Calculated properties

Within rev-vdW-DF2, solid Al2(C5H9O2)2(Et)4 (C5H9O2 has SMILES [O-]CC1CCCO1) (molecular crystal, space group P21/c, 4 formula units per primitive cell) is found to have an average Al–O bond length of 1.996 Å, an average Al–C bond length of 1.995 Å, a shortest non-bonded C...H distance between molecules of 2.74 Å, a minimum intermolecular H–H distance of 2.20 Å and a minimum intermolecular C–C distance of 3.50 Å. the Σ43 (335)[1-10] symmetric tilt grain boundary in CsCl-type NiAl was studied in RPBE (remark: not checked against measurements; a lower structure may exist; the cut leaves faces that lie above the crystal's plain ones; may depend on the cell's size), where its work of separation, W$_{sep}$ equals 3.01 J/m2. the gas-phase reaction C6H5NH2 + SiCl(OSiH3)3 → HCl + Si(OSiH3)3(NHC6H5) (second reactant: a molecular model of a chloride; surface modeled: silica) was studied in ωB97X-D3(BJ), where its entropy of the singlet transition state for step 2 of 2 relative to the separated reactants at 298 K and 1 bar equals -225.3 J/(mol K) and its ΔZPE‡ relative to separated reactants (singlet path, step 2 of 2) equals -5.3 kJ mol⁻¹. An In atom (bonded to 4 O at 2.04 to 2.11 Å) in low-density a-InGaZnO$_4$ (ρ = 5.53 g/cm³) (quenched, defect-free, sample ID 6) was studied in r²SCAN with semicore states (remark: such values missed their lab check, which had only other elements; a learned potential made the glass), where its quadrupole coupling constant C_Q of ¹¹⁵In equals -209 MHz. Within r²SCAN on r²SCAN+rVV10 geometries, a C atom (bonded to 3 H and N; one of 4 alike) of gaseous tetrakis(ethylmethylamido)zirconium (Zr(NEtMe)4) (free molecule) is found to have a Q$_{Bader}$ of C (ground state) of 0.39 e, a Bader charge of C with the core hole (hole charge included) of -0.72 e and a peak-to-peak variation of the initial-state carbon 1s shift among like atoms of 0.17 eV. Within r²SCAN with a full core hole, the O atom (of those within 4 Å) whose 1s level changes most at an O vacancy (charge 0) in amorphous mixed oxide of indium, gallium and zinc in the atomic proportions 10:1:1 (remark: such values missed their lab check; a learned potential made the glass; most sites may ionize in a larger cell; some sites include a lasting rearrangement of the glass) is found to have an O K-edge XAS onset shift vs. the same atom without the defect (mean of 14 sites) of -0.41 eV, a defect-induced shift of the O K-edge XAS onset for the same atom (lowest of 14 sites) of -0.76 eV, a ΔE$_{onset}$ (O K-edge XAS, same atom with defect minus without, max over 14 sites) of 0.23 eV, a site-to-site variation in the shift of the oxygen K-edge onset (1σ, 14 sites) of 0.24 eV, a mean change in the oxygen K-edge X-ray absorption onset energy of the same atom on introducing the defect (3 sites coordinated to 2 In and 1 Ga) of -0.52 eV and a shift of the onset of the O K-edge absorption (relative to the same atom without the defect, mean over the 5 sites where it's bonded to 4 In) of -0.37 eV. Within HSE06 on r²SCAN+rVV10 geometries, (Ga, Cl)-codoped TiO$_2$ in the α-PbO$_2$ structure (2 Ga_Ti + 2 Cl_O in 8 f.u.) (relaxed to zero stress, lowest-energy configuration sampled) (remark: the same calculation in r2SCAN+rVV10 missed its lab check; the α-PbO2-type cell is partly reconstructed; these methods wrongly put other TiO2 phases below rutile; the α-PbO2-type cell's phonons weren't tested) is found to have an energy relative to rutile of 37.8 meV per formula unit. Within HSE06 (relaxed in HSE06) + transition-state theory with r²SCAN prefactors, H interstitial in amorphous Ga-Zn-O (Ga:Zn = 1:1) (structure 5, 162 atoms per cell) (remark: a learned potential made the glass; the activation energy is too high, to judge by measurements) is found to have a log10 of the defect diffusion coefficient in cm²/s for charge state +1 at 100 °C of -15.4, a log10 of the defect diffusion coefficient in cm²/s for charge state +1 at 200 °C of -12.6, a log10 of the defect diffusion coefficient in cm²/s for charge state +1 at 300 °C of -10.7 and a log10 of the defect diffusion coefficient in cm²/s for charge state +1 at 400 °C of -9.4. Within harmonic transition-state theory on RPBE//rev-vdW-DF2, breakdown of CH$_3$CH(CH$_3$)NC(CH$_3$)NC(CH$_2$)CH$_3$ already adsorbed on Al-terminated θ-CuAl$_2$(001) into co-products CH$_3$CH(CH$_3$)NC(CH$_3$)N* and CH$_3$CCH$_2$* is found to have a log₁₀ of the forward rate constant k$_f$ (s⁻¹) at 200 °C of 6.2, a log₁₀ of the forward rate constant k$_f$ (s⁻¹) at 300 °C of 7.6, a log₁₀ of the forward rate constant k$_f$ (s⁻¹) at 400 °C of 8.5 and a log10 of the reverse rate coefficient in s⁻¹ per surface site at 300 °C, for unit coverages of the reacting species of -7.2. Within RPBE on rescaled rev-vdW-DF2 geometries, one Sb dopant at a first-layer Cu lattice site of the Cu(110) slab (remark: the same calculation in rev-vdW-DF2 missed its lab check on pure metals) is found to have an energy change on replacing one copper atom with antimony drawn from gaseous SbH$_3$ less 3/2 H$_2$, the removed atom going to solid copper of -2.09 eV and a segregation energy relative to the equivalent site 3.7 Å below the surface (negative if this site is favored) of -1.70 eV. the initial complex of CuCl with SiH(CH$_3$)$_3$ on the gas-phase ligand-exchange pathway to CuH + SiCl(CH$_3$)$_3$ (in the singlet electronic state) was studied in ωB97X-D3(BJ), where its entropy with respect to the infinitely separated reactants (298 K, 1 bar) equals -131.7 J/(mol K), its internuclear distance R(Cu–Si) of the additional bond between the two reactant fragments equals 2.48 Å, its MBO of the extra Cu–Si bond between the two reactants equals 0.39 and its Hirshfeld group charge Q of the atoms originating from the first reactant equals -0.14 e. one Mo atom on free-standing monolayer 1H-MoS2 with a vacancy of one Mo and all its six S neighbours (at the transition state for crossing the sheet) was studied in r²SCAN+rVV10, where its normal distance to the central plane of the 2D layer equals 0.41 Å, its Bader partial charge of molybdenum equals 0.38 e, its local magnetic moment on the Mo atom from Hirshfeld partitioning equals 2.38 μ_B, its net magnetic moment (spin) equals 0 μ_B, its minimum Mo-Mo distance equals 2.89 Å and its deformation energy, E$_{def}$, of the 2D sheet equals 0.83 eV. The reaction Si-H* + CoCp2 → Si-Co(C5H5)* + CpH (ligand exchange on a hydrogen-ended surface) on dimerized Si(100)-(2×1), θ(H) = 1 ML, one H on every dimer atom (in-plane supercell area 1.18 nm²) was studied in r²SCAN+rVV10 (remark: its electronic state is in doubt), where its d(Co-Si) of the new bond, product equals 2.29 Å. gaseous Rh(acac) (name: (acetylacetonato)rhodium) was studied in ωB97M-V//ωB97X-D3(BJ) (remark: a ground state's spin is unsure; spin-contaminated), where its E(cation, optimized) − E(cation, neutral geometry) equals -0.15 eV and its energy change of the anion on relaxation from the neutral geometry equals -0.20 eV. Co/Si-terminated CoSi(100): SiH$_2$OC(CH$_3$)(CHC(CH$_3$)(O))* -> acac* + SiH$_2$* (acac: acetylacetonate) was studied in RPBE//rev-vdW-DF2 (remark: not checked against measurements), where its reaction energy for separately adsorbed reactants and products equals 0.55 eV. Within r²SCAN+rVV10 with HSE06 band edges, the point defect Si$_\text{Sb}$ in antimonselite (antimony triselenide) (4c site, 5 selenium neighbours, average distance 2.84 Å, chemical potentials fixed at the pure-element values) (remark: a lower state may be missing; not checked against measurements) is found to have a formation energy with the Fermi level at midgap of 0.36 eV and a favored charge state for the Fermi level at the gap center of 1 e.